{"formula": "Si–O bond cleavage in Si(OH)2F-OSiH3 (a cluster model of SiO2) by F⁻ in aqueous solution", "case": "associative pathway, 6 additional explicit waters, etchant concentration 1 mol/L", "xc": "ωB97M-V/C-PCM//B3LYP-D4", "remark": "this method missed its lab check", "complexation free energy at 25 °C (reactant complex minus separated reactants) [kJ/mol]": 0.0, "Gibbs free energy change at 25 °C from the separated reactants to transition state 1 (Si-F bond-forming step) [kJ/mol]": 19.5, "free energy of the adduct intermediate relative to the isolated reactants at 25 °C [kJ/mol]": -8.2, "Gibbs free energy of TS2 (Si–O bond cleavage) relative to the separated reactants at 25 °C [kJ/mol]": 51.2, "Gibbs free energy change from the separated reactants to the product complex at 25 °C [kJ/mol]": 15.9}
{"formula": "gas-phase proton-transfer reaction IrCl3 + H2O2 → Ir(OOH)Cl2 + HCl", "xc": "PW6B95-D3(BJ)//ωB97X-D3(BJ)", "remark": "the same calculation in ωB97M-V missed its lab check on activation energies; the saddle lies below the separated products; strong spin-orbit coupling is left out", "enthalpy barrier at 298 K with respect to the free reactants on the triplet potential energy surface [kJ/mol]": -21.3}
{"formula": "2H-molybdenum diselenide", "case": "manganese substitutional on molybdenum (MnMo)", "xc": "r2SCAN+rVV10", "no. of unpaired electrons for defect charge 0": 1, "no. of unpaired electrons for defect charge -1": 2, "no. of unpaired electrons for defect charge -2": 3}
{"formula": "transition state of B penetration into the Si-terminated tetragonal WSi2(112) surface", "case": "between the most favorable on-surface site and the most favorable site in the first 2.15 Å below the surface, 1.2 B atoms/nm²", "xc": "rev-vdW-DF2", "perpendicular height of boron measured from the outermost atoms of the clean surface [Å]": -0.31, "B–Si NN distance [Å]": 1.98, "B–W NN distance [Å]": 2.17, "Bader effective charge of B [e]": -0.96}
{"formula": "reaction AlH3(N(CH3)3)* → AlH2(N(CH3)3)* + H* on Rh(111) precovered with 2.5 Me-amd per nm²", "case": "1.57 nm² cell, Me-amd: N,N'-dimethylacetamidinate", "xc": "harmonic transition-state theory on rev-vdW-DF2", "remark": "this method missed its lab check on clean surfaces' barriers; it may split as it lands; may be too fast, as any rise to the separated fragments isn't counted", "log₁₀ of the forward rate constant k_f (s⁻¹) at 200 °C": 12.2, "log₁₀ of the forward rate constant k_f (s⁻¹) at 300 °C": 12.4, "log₁₀ of the forward rate constant k_f (s⁻¹) at 400 °C": 12.4}
{"formula": "wurtzite AlN", "sg": "P63mc", "case": "Ir on Al's site, net spin 1 μB at charge -3 and 0 μB at charge -4", "xc": "HISS", "remark": "an unsure charge correction; such barriers missed their lab check, and real ones can be far lower", "electron capture barrier E_b (classical, CCD, initial charge state q = -3) [eV]": 0.07, "Marcus barrier for electron capture in charge state -3 [eV]": 0.07}
{"formula": "α-Al2O3", "sg": "R-3c", "case": "Hf on Al's site next to a vacancy of O, charge -1, spin 1, about C1 symmetry, nucleus: Hf with 5 O at 2.09 to 2.40 Å, part of the defect and with the most spin", "xc": "HSE06", "remark": "hardly checked against measurements for such a metal; the ground state is unsure; the orbital term is left out, and may be large; the isotropic part lacks core polarization", "principal component of A(¹⁷⁷Hf) with the smallest absolute value [MHz]": 10.2, "¹⁷⁷Hf A-tensor eigenvalue of intermediate magnitude [MHz]": 12.8, "¹⁷⁷Hf A-tensor eigenvalue of largest magnitude [MHz]": 15.7}
{"formula": "amorphous gallium zinc oxide with an atomic Ga:Zn ratio of 2:1", "case": "O atom (bonded to 1 Ga and 3 Zn; 3.19 Å from the defect) at an O vacancy with one H 3.0 Å away (charge -1; as H on metal; the missing O was bonded to 2 Ga and 2 Zn; the metals nearest to the vacant site are Ga at 1.1 Å, Ga at 1.7 Å, Zn at 2.5 Å, Ga at 3.2 Å and Zn at 3.4 Å)", "xc": "r2SCAN", "remark": "such values missed their lab check; a learned potential made the glass; metals trap two of the electrons; includes a lasting rearrangement of the glass", "NQCC C_Q for ¹⁷O [MHz]": 3.74, "EFG tensor asymmetry": 0.82}
{"formula": "α-cristobalite SiO2(101) slab bearing 4.9 single silanols (≡Si-OH) per square nanometer of surface", "case": "band of the bend of OH bonded to Si (mixed with the Si-O stretch of OH bonded to Si; motion of the slab's own bonds; 2 modes per cell) at the reacting site before the step O-HfI3* + H → O-HfI2* + HI (earlier: HfI4 binds at O-H and loses I as HI), simulation cell of 1.6 nm²", "xc": "r2SCAN+rVV10", "remark": "less sure, as it couples to atoms that were held", "weight of the assigned motion in the band [%]": 62}
{"formula": "underdense amorphous InGaZnO4 of density 5.24 g/cm³", "case": "O atom (neighbours Ga at 1.83 Å (which has 3 O), Ga at 1.84 Å (4 O), Zn at 2.03 Å (4 O); 3.08 Å from the defect) at an O vacancy holding one H (charge 0; as H on metal; the missing O was bonded to 1 In, 1 Ga and 1 Zn; nearest metals In at 1.5 Å, Ga at 1.8 Å, Zn at 2.2 Å, Zn at 3.4 Å and Zn at 3.5 Å)", "xc": "LAK on r2SCAN geometries", "remark": "not checked against measurements; a learned potential made the glass; this form is never the stable one in HSE06", "¹⁷O isotropic hfcc [MHz]": -82.0, "¹⁷O hyperfine tensor eigenvalue closest to zero [MHz]": -71.0, "oxygen-17 principal hyperfine parameter A of intermediate magnitude [MHz]": -71.0, "oxygen-17 principal hyperfine parameter A of largest magnitude [MHz]": -103}
{"formula": "cobalt aluminide", "sg": "Pm-3m", "case": "[111] tensile test under a steady hydrostatic tensile preload of 2 GPa, otherwise free to deform, stress and strain zeroed after preloading", "xc": "r2SCAN", "remark": "run without spin, though a magnetic state lies lower at the highest stress", "lowest vibrational frequency of a small supercell strained 20% in tension (rigid translations removed, imaginary shown as negative) [THz]": 2.08}
{"formula": "amorphous 3:2:1 indium-gallium-zinc oxide", "case": "O atom (bonded to 2 In and 2 Ga; 3.49 Å from the defect) at an O vacancy with one H 2.0 Å away (charge -1; as H on metal; the missing O was bonded to 3 In and 1 Ga; the metals nearest to the vacant site are Ga at 1.8 Å, In at 1.8 Å, In at 2.2 Å, In at 2.4 Å and Ga at 3.8 Å)", "xc": "r2SCAN", "remark": "such values missed their lab check; a learned potential made the glass; it may ionize in a larger cell; metals trap two of the electrons, and in HSE06 such forms are almost never as stable as charge +1", "NQCC C_Q for ¹⁷O [MHz]": 3.27, "EFG tensor asymmetry": 0.78}
{"formula": "H-saturated Si(100)-2×1 (two H per dimer, one on each Si)", "case": "reaction Si-H* + La(iPrCp)3 → Si-La(iPrCp)2* + iPrCpH (ligand exchange on a hydrogen-ended surface), simulation cell of area 1.18 nm²", "xc": "HSE06-D3(BJ)//r2SCAN+rVV10", "remark": "crowded by its periodic images; its k-points omit Γ, so the gap may be too wide", "calculated band gap E_g of the thin slab with surface states at the transition-state geometry [eV]": 2.10}
{"formula": "Si28B6P4O75 model of BPSG with three B and two P for every 14 Si", "case": "reaction Si-O + HCl → Si-Cl + H-O of one molecule with one Si-O bond, single reaction site picked for a low TS: breaking bond 1.62 Å, first shell of attacked Si 4 O, first shell of leaving O 2 Si, angle at leaving atom 137°", "xc": "rev-vdW-DF2 on r2SCAN+rVV10 geometries", "remark": "the same calculation in r2SCAN+rVV10 missed its lab check on reaction energies; the glass is a bond-switching model", "E(product) − E(empty glass) − E(free molecule) [eV]": 0.60}
{"formula": "wurtzite GaN", "sg": "P63mc", "case": "Cd on Ga's site next to In on Ga's site, charge 0, spin 1/2, about Cs symmetry, nucleus: In with 4 N at 2.10 to 2.11 Å, part of the defect, 5.15 Å from the atom with the most spin", "xc": "PBEsol on HSE06 geometries", "remark": "the isotropic part lacks core polarization", "Fermi contact hyperfine parameter a of ¹¹⁵In [MHz]": -53.4, "axial component of the ¹¹⁵In hyperfine tensor, (A∥ − a_iso)/2 [MHz]": 5.02}
{"formula": "Ge self-diffusion along the Σ9 (221)[1-10] symmetric tilt grain boundary in diamond-cubic Ge", "case": "charge 0", "xc": "HSE06", "remark": "not checked against measurements", "Ge vacancy formation energy [eV]": 3.08, "Ge self-interstitial atom formation energy [eV]": 2.80}
{"formula": "gas-phase adduct of Mo(NH2)2F4 with NH3 preceding protonolysis to Mo(NH2)3F3 and HF", "case": "total electron spin 0", "xc": "PBE0-D3(BJ)//ωB97X-D3(BJ)", "remark": "not checked against measurements", "relative enthalpy at 298 K (vs. separated reactants) [kJ/mol]": -58.6}
{"formula": "reaction Al(acac)Cl2* → AlCl2* + acac* on Al/Cu-terminated η2-CuAl(001) (axes b < c < a)", "case": "acac: acetylacetonate", "xc": "harmonic transition-state theory on rev-vdW-DF2", "remark": "this method missed its lab check on barriers; the saddle has no imaginary mode on a rigid slab; the barrier may be too low, as DFT didn't follow the whole path", "log₁₀ of the forward rate constant k_f (s⁻¹) at 200 °C": -2.6, "log₁₀ of the forward rate constant k_f (s⁻¹) at 300 °C": 0.2, "log₁₀ of the forward rate constant k_f (s⁻¹) at 400 °C": 2.2, "log10 of the reverse rate constant in s⁻¹ at 300 °C, per site at unit coverages": 6.1, "log10 of the reaction probability per gas-surface collision at 300 °C": 0.0}
{"formula": "O vacancy decorated with 2 F atoms in the interfacial region of orthorhombic Hf0.5Zr0.5O2(100) on amorphous Al2O3", "case": "d_int = 0.0 Å (in a-Al2O3, from interface #1)", "xc": "HSE06", "remark": "one site in one model; a lower structure may be missing; not checked against measurements", "passivation energy ΔE_pass relative to gas-phase F2 (negative = exothermic), E_F at midgap of orthorhombic Hf0.5Zr0.5O2 [eV]": -6.83, "passivation reaction energy (negative if exothermic) from 2 HF, releasing H2 (Fermi level at mid-gap of orthorhombic Hf0.5Zr0.5O2) [eV]": -1.02}
{"formula": "zirconia", "sg": "P21/c", "case": "tensile loading ∥ [010], lateral and shear stresses relaxed, baddeleyite structure, a < b < c, monoclinic angle β = 99°", "xc": "RPBE", "remark": "not checked against measurements; the functionals may not fail in the same way; the crystal gives way abruptly", "engineering tensile strain at peak stress [%]": 6.9}
{"formula": "aqueous-phase rupture of the Si–N linkage in Si(CH3)2(NH2)-NHSiH3, a cluster mimicking SiCN, by HF2⁻ in the presence of NH4⁺", "case": "3 more waters included explicitly, 1 mol dm⁻³ etchant with its components already associated, proceeds associatively", "xc": "ωB97M-V/SMD//B3LYP-D4", "remark": "this method missed its lab check; probably overstates the barrier, as another protonated group would leave first; ωB97M-V's Si-N barriers are far below those from measured etch rates", "largest free energy barrier at 25 °C measured from the reactants or any preceding minimum [kJ/mol]": 33.2, "log₁₀(k_TST/s⁻¹) per bond (25 °C, [preassociated etchant] = 1 M)": 7.0}
{"formula": "C adatom on Fe(100)", "xc": "transition-state theory on RPBE", "remark": "the same calculation in r2SCAN+rVV10 missed its lab check on barriers; the prefactor is assumed, and may be tenfold off", "rate constant k_hop(25 °C) per path, easiest direction [s⁻¹]": 1.4e-08, "rate constant k_hop(100 °C) per path, easiest direction [s⁻¹]": 0.00024, "rate constant k_hop(250 °C) per path, easiest direction [s⁻¹]": 18, "rate constant k_hop(400 °C) per path, easiest direction [s⁻¹]": 10000}
{"formula": "non-polar orthorhombic ZrO2 (space group Pbcn) co-doped with 6.25 cat.% Ba and 12.5 cat.% Ta", "case": "zero pressure, one Zr26Ta4Ba2O64 SQS", "xc": "PBEsol", "remark": "not checked against measurements", "energy above the polar orthorhombic phase (Pca2_1) [meV per formula unit]": 17.7}
{"formula": "TiCl4(g) + 2 Si3H8(g) → TiSi2(s) + 2 SiCl2(g) + 4 H2(g) + 2 SiH4(g)", "xc": "optB88-vdW//rev-vdW-DF2", "remark": "this method missed its lab check, putting depositions too far uphill", "reaction energy without zero-point or thermal corrections [eV]": 2.48, "Gibbs free energy of reaction at 200 °C and 1 bar partial pressure of each gas [eV]": -0.40, "Gibbs free energy of reaction at 300 °C and 1 bar partial pressure of each gas [eV]": -0.93, "Gibbs free energy of reaction at 400 °C and 1 bar partial pressure of each gas [eV]": -1.46}
{"formula": "single Ca atom on suspended single-layer 1T-SnS2 with one V_S in the top face", "xc": "HSE06+rVV10 on r2SCAN+rVV10 geometries", "remark": "the same calculation in r2SCAN+rVV10 missed its lab check", "transition-state energy for penetration relative to the free atom [eV]": -2.66, "ΔE_TS for passing through the sheet (ref. adatom on pristine sheet) [eV]": 1.14}
{"formula": "HZO", "sg": "Pc", "case": "tungsten–aluminum complex (WHf–AlZr), polar orthorhombic phase, Hf and Zr in alternate (001) planes, charge -3, spin 1, about C1 symmetry, nucleus: Al with 6 O at 1.83 to 2.09 Å, part of the defect, 3.66 Å from the atom with the most spin", "xc": "PBEsol on HSE06 geometries", "aluminum-27 nuclear quadrupole coupling eQV_zz/h [MHz]": -6.11, "integrated spin magnetization in the atom's Voronoi volume [electrons]": 0.010}
{"formula": "outward diffusion of C at the Si-terminated NiSi2(111) surface", "case": "2.0 C atoms/nm², from its most stable site 2.58 to 5.16 Å deep to that up to 2.58 Å deep", "xc": "r2SCAN+rVV10 on rescaled rev-vdW-DF2 geometries", "remark": "not checked against measurements; a whole plane shifted sideways, so it may depend on the slab's size; not the effective barrier, as the route passes a lower minimum that would trap the atom", "saddle-point energy relative to the initial site, ZPE not included [eV]": 0.46}
{"formula": "amorphous 1:2:1 indium-gallium-zinc oxide", "case": "Ga atom (bonded to 4 O; 3.18 Å from the defect) at an O vacancy (charge 0; the missing O was bonded to 2 Ga and 2 Zn; nearest metals Ga at 1.3 Å, Zn at 1.8 Å, Zn at 2.0 Å, Ga at 2.4 Å and Ga at 3.2 Å)", "xc": "HSE06 on r2SCAN geometries", "remark": "such values missed their lab check; a learned potential made the glass; includes a lasting rearrangement of the glass", "⁷¹Ga quadrupole coupling constant (C_Q) [MHz]": 11.7}
{"formula": "rutile TiO2 with 4 V for Ti and 1 Ti vacancy in 12 formula units", "case": "lowest arrangement found, stress-free, space group P1, the ideal rutile cell's axes a ≤ b", "xc": "PBEsol", "remark": "not checked against measurements; the cell is polar, so this may be a frozen ferroelectric's response; undoped rutile TiO2 comes out much too soft; includes local shifts around the defects", "polarization P from ionic displacements and formal charges [μC/cm2]": 23.2}
{"formula": "cyclo[CH(O)CHCH2CH2CHCH]* → chd* + O* on Ir(100)", "case": "chd: 1,3-cyclohexadiene", "xc": "harmonic transition-state theory on optB88-vdW//rev-vdW-DF2", "remark": "the same calculation in rev-vdW-DF2 missed its lab check on barriers", "log₁₀ of the forward rate constant k_f (s⁻¹) at 200 °C": 4.3, "log₁₀ of the forward rate constant k_f (s⁻¹) at 300 °C": 5.9, "log₁₀ of the forward rate constant k_f (s⁻¹) at 400 °C": 7.0, "log10 of the reverse rate constant in s⁻¹ at 300 °C, per site at unit coverages": 0.9}
{"formula": "baddeleyite-type hafnium oxide", "case": "zirconium–sulfur complex (ZrHf–SO), charge +1, spin 1/2, on the O site with 3 Hf at a mean 2.08 Å, about C1 symmetry, nucleus: S with 2 O at 2.35 to 2.58 Å, 3 Hf at 2.43 to 2.78 Å and 1 Zr at 2.89 Å, part of the defect and with the most spin", "xc": "HSE06", "remark": "this charge is never the stable one; the isotropic part lacks core polarization", "isotropic component of the sulfur-33 hyperfine interaction [MHz]": 27.7, "dipolar part T of the ³³S hyperfine tensor (A∥ = A_iso + 2T) [MHz]": 58.7}
{"formula": "Ta2AlC", "sg": "P63/mmc", "case": "interstitial osmium (Os_i) diffusion", "xc": "optB86b-vdW on r2SCAN geometries", "remark": "not checked against measurements", "in-plane migration barrier, (001) plane [eV]": 0.62, "upper bound on the migration barrier for three-dimensional diffusion [eV]": 6.83, "solution energy at the highest saddle point, relative to bulk Os [eV]": 2.31}